First-principles data

Compound  Case  Functional  Remark  Result
N adlayer on the Rh(211) surface  supercell area of 1.07 nm²  optB88-vdW//rev-vdW-DF2  -  adlayer formation energy per adsorbate at 0.9/nm², with gas-phase N2 as the reference state -0.58 eV; adlayer formation energy per adsorbate at 3.7/nm², with gas-phase N2 as the reference state -0.37 eV; adlayer formation energy per adsorbate at 5.6/nm², with gas-phase N2 as the reference state -0.22 eV; adlayer formation energy per adsorbate at 7.5/nm², with gas-phase N2 as the reference state -0.08 eV
layer of adsorbed CH3CH(CH2)CH3 on the Al-terminated γ-TiAl(110) slab  supercell area of 1.37 nm²  RPBE//rev-vdW-DF2  not checked against measurements; the surface itself rearranges; at best metastable in rev-vdW-DF2; may be far too high, as forms that rebuild the surface were set aside  average formation energy per adsorbate with respect to CH4 and H2 gases, 6.6 adsorbates/nm² 5.25 eV
CH on IrAl(110) with mixed Al/Ir termination  supercell area of 1.02 nm²  r²SCAN+rVV10//rev-vdW-DF2  not checked against measurements  average formation energy per adsorbate with respect to CH4 and H2 gases, 1.0 adsorbates/nm² 1.51 eV; average formation energy per adsorbate with respect to CH4 and H2 gases, 3.9 adsorbates/nm² 1.73 eV; average formation energy per adsorbate with respect to CH4 and H2 gases, 5.9 adsorbates/nm² 1.80 eV; average formation energy per adsorbate with respect to CH4 and H2 gases, 11.7 adsorbates/nm² 2.20 eV
OH-covered Ru/Si-terminated RuSi(110) in the CsCl structure  supercell area of 0.97 nm²  r²SCAN+rVV10//rev-vdW-DF2  not checked against measurements; at best metastable in rev-vdW-DF2; lies above a mixture of thinner and denser layers in rev-vdW-DF2  average formation energy per adsorbate with respect to H2O and H2 gases, 12.3 adsorbates/nm² -0.40 eV
adlayer of TaCp on N-terminated ε-TaN(10-11)  supercell area of 1.12 nm²  RPBE//rev-vdW-DF2  not checked against measurements; a forced packing, past saturation  adlayer formation energy per adsorbate at 5.4/nm², with bulk Ta, gaseous CH4 and gaseous H2 as reference states 7.17 eV
adlayer of TaCp on Al-terminated Al3Ta(110)  supercell area of 1.86 nm²  r²SCAN+rVV10//rev-vdW-DF2  not checked against measurements; at best metastable in rev-vdW-DF2; a forced packing, past saturation; may be too high, as it was run without spin  adlayer formation energy per adsorbate at 4.8/nm², with bulk Ta, gaseous CH4 and gaseous H2 as reference states 6.47 eV
adlayer of TiCp on Al-terminated Al3Ti(110)  supercell area of 1.87 nm²  rev-vdW-DF2  not checked against measurements; the program warned about an electronic state  adlayer formation energy per adsorbate at 1.6/nm², with bulk Ti, gaseous CH4 and gaseous H2 as reference states 3.90 eV; adlayer formation energy per adsorbate at 3.7/nm², with bulk Ti, gaseous CH4 and gaseous H2 as reference states 4.14 eV; adlayer formation energy per adsorbate at 4.3/nm², with bulk Ti, gaseous CH4 and gaseous H2 as reference states 4.34 eV
an adlayer of atomic Cl on Ir(111)  1.03 nm² cell  optB88-vdW//rev-vdW-DF2  -  adlayer formation energy per adsorbate at 9.7/nm², with gas-phase Cl2 as the reference state -1.47 eV; adlayer formation energy per adsorbate at 10.7/nm², with gas-phase Cl2 as the reference state -1.36 eV; adlayer formation energy per adsorbate at 11.6/nm², with gas-phase Cl2 as the reference state -1.26 eV; adlayer formation energy per adsorbate at 15.5/nm², with gas-phase Cl2 as the reference state -0.74 eV
an adlayer of atomic F on Ni-terminated δ-Ni2Si(100) (axes b < a < c)  1.05 nm² cell  RPBE//rev-vdW-DF2  not checked against measurements; the surface itself rearranges; at best metastable in rev-vdW-DF2; may be far too high, as forms that rebuild the surface were set aside  adlayer formation energy per adsorbate at 13.4/nm², with gas-phase F2 as the reference state -2.85 eV
atomic F adlayer on Si-terminated tetragonal WSi2(112)  supercell area of 1.24 nm²  r²SCAN+rVV10//rev-vdW-DF2  not checked against measurements  adlayer formation energy per adsorbate at 0.8/nm², with gas-phase F2 as the reference state -4.75 eV; adlayer formation energy per adsorbate at 2.4/nm², with gas-phase F2 as the reference state -4.69 eV; adlayer formation energy per adsorbate at 4.8/nm², with gas-phase F2 as the reference state -4.60 eV
Cl adlayer on the Mo(110) surface  supercell area of 1.12 nm²  optB88-vdW//rev-vdW-DF2  -  adlayer formation energy per adsorbate at 0.9/nm², with gas-phase Cl2 as the reference state -3.01 eV; adlayer formation energy per adsorbate at 3.6/nm², with gas-phase Cl2 as the reference state -3.05 eV; adlayer formation energy per adsorbate at 5.3/nm², with gas-phase Cl2 as the reference state -3.01 eV; adlayer formation energy per adsorbate at 7.1/nm², with gas-phase Cl2 as the reference state -2.91 eV; adlayer formation energy per adsorbate at 8.0/nm², with gas-phase Cl2 as the reference state -2.82 eV; adlayer formation energy per adsorbate at 8.9/nm², with gas-phase Cl2 as the reference state -2.73 eV
an adlayer of atomic C on Co(0001)  0.85 nm² cell  RPBE//rev-vdW-DF2  not checked against measurements; the surface itself rearranges; may be far too high, as forms that rebuild the surface were set aside  average formation energy per adsorbate with respect to CH4 and H2 gases, 11.8 adsorbates/nm² 2.14 eV; average formation energy per adsorbate with respect to CH4 and H2 gases, 14.1 adsorbates/nm² 2.17 eV
NH2* adlayer on Ni–Si-terminated NiSi(010) (cell axes b < a < c)  supercell area of 1.16 nm²  r²SCAN+rVV10//rev-vdW-DF2  not checked against measurements; the surface itself rearranges  average formation energy per adsorbate with respect to NH3 and H2 gases, 12.1 adsorbates/nm² -0.51 eV
Al adlayer on the Pt(111) surface  supercell area of 1.29 nm²  optB88-vdW//rev-vdW-DF2  not checked against measurements  average formation energy per adsorbate at a coverage of 14.8 nm⁻², relative to bulk Al -1.08 eV; average formation energy per adsorbate at a coverage of 15.5 nm⁻², relative to bulk Al -0.95 eV
atomic I overlayer on Si-terminated IrSi(011), with axes b < a < c  supercell area of 1.57 nm²  rev-vdW-DF2  not checked against measurements  adlayer formation energy per adsorbate at 10.2/nm², with gas-phase I2 as the reference state -1.00 eV
acac adlayer/RhAl(110) (Al/Rh termination)  1.77 nm² cell, acac: acetylacetonate  optB88-vdW//rev-vdW-DF2  not checked against measurements  average formation energy ΔE_form per adsorbed species at 0.6 adsorbates/nm², with gaseous CH4, H2O and H2 as references 3.94 eV; average formation energy ΔE_form per adsorbed species at 1.1 adsorbates/nm², with gaseous CH4, H2O and H2 as references 3.87 eV; average formation energy ΔE_form per adsorbed species at 1.7 adsorbates/nm², with gaseous CH4, H2O and H2 as references 3.80 eV; average formation energy ΔE_form per adsorbed species at 2.3 adsorbates/nm², with gaseous CH4, H2O and H2 as references 3.84 eV; average formation energy ΔE_form per adsorbed species at 2.8 adsorbates/nm², with gaseous CH4, H2O and H2 as references 3.85 eV; average formation energy ΔE_form per adsorbed species at 3.4 adsorbates/nm², with gaseous CH4, H2O and H2 as references 3.96 eV